When CuAg3Sb4S8 (Pm) is calculated with PBEsol, the energy of mixing from CuSbS2 and AgSbS2 in the Pnma structure is 2.545 meV/atom.